vacuum-separated ZrO2 (-111) slab containing 6 cation layers and constructed from the monoclinic structure (space group P21/c), with 2 H2O taken up on each face, doped with 1 Ge for Zr per 44 Å² cell, dopants in the second cation layer | PBEsol on r2SCAN+rVV10 geometries (remark: not checked against measurements) | Ge doping energy ΔE with uptake of GeO2 (rutile) and release of ZrO2 (monoclinic): 0.882 eV per Ge
hydroxylated HfO2(-111) of the monoclinic phase, with 2.3 terminal and 2.3 bridging OH groups and 2.3 H2O per nm², reaction O-H* + SiCl4 → O-SiCl3* + HCl (first ligand exchange), simulation cell of area 1.31 nm² | HSE06-D3(BJ)//r2SCAN+rVV10 (remark: other bonds change too) | theoretical E_LUMO − E_HOMO of the thin slab after the step (surface states counted, any volatile product removed): 5.83 eV | vacuum-aligned highest occupied eigenvalue of the slab in the final state without any gas-phase product: -7.59 eV | position of the reacted slab's lowest empty electronic state relative to E_vac after release of any product gas: -1.76 eV
monoclinic ZrO2, defect pair of a C atom occupying an O lattice site and an Al atom occupying a Zr lattice site, charge +1, on the O site with 3 Zr at 2.05 to 2.16 Å, atom: C with 2 O at 1.44 to 1.49 Å, 1 Al at 1.92 Å and 1 Zr at 2.39 Å, part of the defect | r2SCAN ΔSCF (remark: such values missed their lab check) | initial-state component of the C 1s XPS chemical shift, referenced to the carbon interstitial in the +4 charge state: -6.34 eV
single-silanol α-cristobalite SiO2(101) (4.9 nm⁻²) dosed with 2.5 nm⁻² HCl, one impact of a neutral 25 eV Ar atom, incident along the normal, aimed at a point 0.1 Å from the highest Si atom, on a line that passes 1.16 Å from H 0.5 Å above the top and 0.81 Å from O 0.1 Å below the top, slab at 0 K | RPBE on r2SCAN geometries (remark: not checked against measurements; a longer run might end differently; one trajectory, not a mean) | permanent energy change of the relaxed substrate and any sputtered or scattered species at rest, referenced to the unbombarded substrate and free projectile: 0.33 eV